DFT-r2SCAN run on Ir6 Re1 Sc1 (Fm-3m, #225) finished: bulk modulus B0 = 333 GPa
DFT-r2SCAN run on NiPt2Be3 (P-3m1) finished: calculated bandgap = 0.00 eV
G0W0 from r2SCAN run on Cr1 O12 P2 Sn2 (P-1, #2) finished: calculated Eg,dir − Eg (G0W0, no excitonic effects) = 0.00 eV
r2SCAN+rVV10 run on Ga1 P1 Ru2 (P21, #4), (101) facet finished: surface energy per unit area = 2.19 J m⁻²